First-principles data

KC8 (space group Fddd); DFT-r2SCAN; reflectance trough wavelength 460 nm; R at the reflectance dip 1 %